formula  symmetry  system  functional  remark  result
H-terminated Si(001)-(2×1) under +3.0% in-plane strain  -  reaction SiCl2(g) + H* → SiHCl2* (insertion in a surface bond) at a surface Si atom, in-plane supercell area 2.51 nm²  ωB97M-V//r²SCAN+rVV10 with a CCSD(T) cluster correction  not checked against measurements  ΔE‡ (from the adsorbed state) 0.77 eV; transition-state energy relative to the separated reactants 0.18 eV; reverse activation energy 2.15 eV; Ea,overall (largest energy increase from any state to a later one) 0.77 eV
free pair of neutral rhodium and silver atoms  -  lowest state found, referenced to the free atoms  scalar-relativistic Hartree-Fock  not checked against measurements  interaction potential at an internuclear distance of 2.4 Å 0.081 eV
Co1 Si2  Fm-3m, No. 225  Ar-on-Si substitution (Ar_Si)  r²SCAN  -  point-defect relaxation volume from a 192-site supercell calculation 12.2 Å^3; shortest defect–Co distance 2.38 Å; Bader charge of the Ar defect atom -0.13 e
amorphous indium gallium zinc oxide with an atomic ratio of In:Ga:Zn = 4:1:1  -  102 O atoms, defect-free, melt-quenched sample 3  r²SCAN with semicore states  such values missed their lab check; a learned potential made the glass  average absolute nuclear quadrupole coupling constant C_Q of ¹⁷O across all sites 3.24 MHz; magnitude of the ¹⁷O quadrupole coupling constant C_Q averaged over the 34 atoms with 3 metal nearest neighbors 4.75 MHz; magnitude of the ¹⁷O quadrupole coupling constant C_Q averaged over the 67 atoms with 4 metal nearest neighbors 2.51 MHz
gas-phase electron-impact dissociative ionization FeOBr + e⁻ → O⁺ + FeBr + 2e⁻  -  -  CCSD(T)//ωB97X-D3(BJ)  not checked against measurements; a large triples correction; a ground state's spin is unsure  thermodynamic energy threshold E_thr at 0 K 18.34 eV
pristine Pt(111)  -  reaction Hf(NEtMe)4 → C12H31HfN4* + H* (by C-H scission; Hf(NEtMe)4 = tetrakis(ethylmethylamido)hafnium), in-plane cell area 1.07 nm²  optB88-vdW//r²SCAN+rVV10  r2SCAN+rVV10 missed its lab check on barriers; crowded by its periodic images; its electronic state is in doubt  barrier height measured from the adsorbed state 0.79 eV; transition-state energy relative to the separated reactants -2.86 eV
free pair of neutral phosphorus and iron atoms  -  lowest-energy state found, zero impact parameter, as a function of c.m. collision energy  scalar-relativistic ωB97M-V  not checked against measurements  closest-approach distance at 1 eV 1.622 Å; closest-approach distance at 3 eV 1.523 Å; closest-approach distance at 10 eV 1.347 Å; closest-approach distance at 30 eV 1.134 Å; closest-approach distance at 100 eV 0.886 Å; closest-approach distance at 300 eV 0.681 Å
the 180° domain wall on (21-30) in wurtzite Al0.500Ga0.500N  -  an IDB* with a kink every 2½ cells, whose step moves those kinks, one random arrangement of 216 sites  r²SCAN on r²SCAN+rVV10 geometries  not checked against measurements  DW energy 333 mJ/m²
wurtzite AlN with In on 8.33% of the cation sites, with the dopants filling adjacent basal planes in turn  -  stress-free, Al44In4N48 cell, single domain  r²SCAN+rVV10  this method missed its lab check  piezoelectric tensor component d33 5.0 pm/V; piezoelectric tensor component d31 -2.2 pm/V; piezoelectric tensor component d15 -3.1 pm/V; film piezoelectric modulus d33,f under substrate clamping, along c 3.78 pm/V
atomic H adsorbed on amorphous Al2O3 with 7.2 F per nm²  -  coverage of 0.90 nm⁻²  rev-vdW-DF2//r²SCAN+rVV10  not checked against measurements; one small patch, and a learned potential made the glass; the surface is metastable, as it has a lower form  electronic adsorption energy ΔE_ads, exothermic negative -1.00 eV; adsorption energy relative to ½ H2 1.43 eV
m-ZrO2  -  S-on-O substitution (S_O), oxygen site having 3 zirconium neighbours, mean distance 2.09 Å, excess of spin-up over spin-down worth 1 μB at charge +3 and 0 μB at charge +2, charge +2 relaxed to a metastable form  r²SCAN  it has rearranged away from the named sites; one charge is never the lowest (negative U); this method missed its lab check  ε(+3/+2) − Ev 0.45 eV; Ec − ε(+3/+2) 3.70 eV
RuCl(CO)3* → RuCl(CO)2* + CO* on Ru/Si-terminated RuSi(110) with the CsCl structure  -  -  harmonic transition-state theory on optB88-vdW//rev-vdW-DF2  the same calculation in rev-vdW-DF2 missed its lab check on barriers; the saddle has no imaginary mode on a rigid slab  log10 of the forward rate constant in s⁻¹ at 200 °C 10.7; log10 of the forward rate constant in s⁻¹ at 300 °C 11.1; log10 of the forward rate constant in s⁻¹ at 400 °C 11.4; 300 °C reverse rate constant per site at unit coverages, log10(k/s⁻¹) 7.0
gaseous Ta(NEtMe)3  -  name: tris(ethylmethylamido)tantalum  ωB97M-V//ωB97X-D3(BJ)  -  energy of the optimised cation relative to the vertically ionised molecule -0.28 eV
chlorine incorporated in place of oxygen in an amorphous Ga-Zn-O network (Ga-to-Zn ratio of 1 to 1)  -  at an O position whose bonds measured 1.84 and 1.86 Å to Ga and 1.94 Å to Zn before the defect was introduced  HSE  a learned potential made the glass; not checked against measurements; one site in one model; includes a lasting rearrangement of the glass  Ec − ε(+1/−1) -0.22 eV
amorphous indium gallium zinc oxide with an atomic ratio of In:Ga:Zn = 1:3:2  -  O atom (neighbours Ga at 1.91 Å (which has 4 O), Ga at 1.95 Å (5 O), Zn at 2.20 Å (5 O), In at 2.33 Å (6 O)), quenched structure 1, no defects, broadening of 1 eV, energy axis shifted so the ZnO peak matches experiment  r²SCAN with a full core hole  not checked against measurements; a learned potential made the glass  O K-edge absorption cross section at the 1st of 4 peaks 1.13 Mb; absolute height of the 2nd of 4 peaks in the oxygen K-edge absorption spectrum 1.17 Mb; O K-edge XANES peak cross-section (peak 3 of 4) 0.60 Mb; oxygen K-edge X-ray absorption cross section at peak 4 of 4 0.32 Mb
the aqueous cleavage of the Si-O bond of Si(CH3)2(OH)-OSiH3 (a cluster model of a low-k organosilicate) by OH⁻  -  3 further explicit waters, etchant at 1 mol/L, associative path  r²SCAN-D4/SMD//B3LYP-D4  this method missed its lab check  ΔG(separated reactants → reactant complex) at 25 °C -7.2 kJ/mol; Gibbs free energy change at 25 °C from the separated reactants to transition state 1 (Si-O bond-forming step) 55.5 kJ/mol; G(adduct intermediate) − G(separated reactants) at 25 °C 48.8 kJ/mol; free energy of the second transition state (Si–O bond breaking) relative to the isolated reactants at 25 °C 55.1 kJ/mol; product-complex free energy at 25 °C, referenced to the free reactants -10.4 kJ/mol
Ir  Fm-3m, No. 225  free-standing wire, 0.45 nm across and running along [110],, 3 atoms per unit cell  RPBE on rescaled r²SCAN geometries  the relaxation wasn't fully converged; functionals differ widely on its moments  maximum atomic magnetic moment 0.42 μB; lowest site magnetic moment (largest moment taken as positive) 0.22 μB; net magnetic moment per 3-atom cell (sum of atomic moments) 0.86 μB
surface reaction SiClN(CH3)2(ad) → N(CH3)2(ad) + SiCl(ad) on Si-terminated MoSi2(10-11) (hexagonal phase)  -  -  rev-vdW-DF2  this method missed its lab check; the surface itself rearranges  forward activation barrier from the adsorbed reactant 0.47 eV
bare Mo(110) surface  -  C atom (in C2H6N; bonded to 3 H and N; one of 2 alike) of the adsorbed product of the step SiMe3(NMe2) → SiMe3* + NMe2*, surface coverage 0.89 nm⁻²  r²SCAN on r²SCAN+rVV10 geometries  the product may have lower forms  Q_Bader of C (ground state) 0.34 e; Bader charge on core-ionised C, counting the hole's positive charge -0.78 e; core-hole-induced increase in the adsorbate's Bader electron count (overestimates CT) 0.54; spread of the C 1s initial-state shifts across like atoms (highest minus lowest) 0.09 eV
aluminum cluster (n = 2) on a bare InP(110) substrate  -  most stable cluster geometry obtained, surface reaction not included  HSE06+D3(BJ)//r²SCAN+rVV10  the same calculation in r2SCAN+rVV10 missed its lab check; the flat form isn't level  energy released per atom on forming the adsorbed cluster from free gas-phase atoms (positive if exothermic) 2.70 eV
free pair of neutral zinc and thallium atoms  -  lowest electronic state found, unrestricted calculation  scalar-relativistic r²SCAN  -  2M_S at R = 2.6 Å 1
interstitial H in amorphous In-Zn-O with an In/Zn atomic ratio of 1/2  -  -  HSE  a learned potential made the glass; not checked against measurements; the RPA puts such levels lower in energy; some of its traps are shallow in r2SCAN, and may ionise in a larger cell  transition energy E(+1/-1), standard deviation over sites 0.22 eV; standard deviation of the (+1/-1) charge transition level over sites, after any downhill hop in each charge state 0.21 eV; site-to-site spread (1σ) in the (+1/-1) defect level with only the hydride included in charge state -1 0.19 eV
intermediate in the aqueous cleavage of the Si-N bond of SiH3-NHSiH3 (a cluster model of hydrogen-rich nitride or polysilazane) by OH⁻  -  3 further explicit waters, etchant at 1 mol/L, associative path; at this point: adduct  B3LYP-D4/C-PCM  -  Si-N bond distance (bond to the leaving group) 1.772 Å; interatomic distance between Si and O in the new bond 1.875 Å; new bond–leaving group bond angle 88 deg
cyclo[C(CC)CHCHC(CO)CHCH] adsorbed on Ru(10-11)  -  -  r²SCAN+rVV10//rev-vdW-DF2  the same calculation in rev-vdW-DF2 missed its lab check  formation energy taking CH4(g), H2O(g) and H2(g) as reference states 8.77 eV
HfCp(NMe2)3 adsorbed on bare monoclinic WO3(001)  -  coverage 0.92 per nm², intact  r²SCAN+rVV10  not checked against measurements; the gap nearly closes, so it's sensitive to the cell and method  electronic adsorption energy ΔE_ads, exothermic negative -2.17 eV
removal of OH from gaseous GaCl2(OH) to leave GaCl2  -  -  ωB97M-V//ωB97X-D3(BJ)  not checked against measurements  bond dissociation energy at 0 K 4.19 eV
wz-AlN:Zn,Zr with 12.5% Zn and 12.5% Zr as percentages of all cation sites  -  unstressed, one Al36Zn6Zr6N48 SQS, uniform polarity inversion across the flat-layer hexagonal state  r²SCAN  not checked against measurements  activation barrier for ferroelectric switching 179.7 meV per formula unit; energy offset of the reversed-polarization state from the starting state, without dopant migration -7.9 meV per formula unit; Psp (half the switching charge along c) 120.6 μC cm⁻²
α-cristobalite SiO2 cut along the (101) plane and hydroxylated to 4.9 Q³ Si–OH groups per nm²  -  etch step (*O)2TiF2 + HF(g) + H2O(g) → (*O)TiF3 + *OH + H2O(g) (HF breaking the Ti-O back bond, with H2O as the proton's relay; once the site has reacted with 1 HF; Ti in place of the reacting Si atom; the site also has a dative bond to *OH), A_cell = 1.63 nm²  r²SCAN+rVV10  -  slab valence band maximum (VBM) including surface states, relative to vacuum, before reaction -8.30 eV; position of the slab's lowest empty level prior to reaction, with the vacuum level set to zero -3.75 eV; top of the slab's occupied states relative to vacuum at the end of the step, with any evolved gas removed -8.03 eV; lowest unoccupied eigenvalue of the reacted slab, referenced to the vacuum level, with no gas-phase products present -4.30 eV
the reaction SiHF* → SiF* + H* on Si-terminated NiSi2(111)  -  -  r²SCAN+rVV10//rev-vdW-DF2  not checked against measurements  reaction energy E_rxn, non-interacting separate adsorbates 0.02 eV
amorphous indium gallium zinc oxide with an atomic ratio of In:Ga:Zn = 4:2:3  -  O atom (bonded to 1 In, 2 Ga and 1 Zn; 2.89 Å from the defect) at an O vacancy (charge +2; the missing O was bonded to 2 In, 1 Ga and 1 Zn; nearest metals Ga at 2.1 Å, In at 2.4 Å, In at 2.5 Å, Zn at 2.7 Å and In at 3.0 Å)  r²SCAN  not checked against measurements; a learned potential made the glass; without the cell's charged background, about 0.2 eV higher per unit of positive charge; with the core hole its sign may differ  O 1s XPS binding energy shift (initial-state approximation) referenced to the mean of all O sites in the defect-free film 0.52 eV; initial-state oxygen 1s core-electron binding energy minus that of the same atom without the defect 0.37 eV
β-Si3N4(0001) with 6.0 F and 6.0 NH per nm²  -  surface N atom (bonded to 3 Si; 1.1 Å below the surface's top heavy atom; one of 3 alike)  HSE06 ΔSCF on r²SCAN+rVV10 geometries  its lab check passed, but had no case like this  vacuum-referenced N 1s core-level binding energy calibrated against one experimental peak 402.89 eV; N 1s relative binding energy (substrate line set to zero) 0.10 eV
wurtzite AlN with Mg on 2.08% of the cation sites and O on 2.08% of the anion sites  -  stress-free, one quasi-random Al47MgN47O cell  LDA  not checked against measurements  cell length a 3.092 Å; c lattice parameter 4.946 Å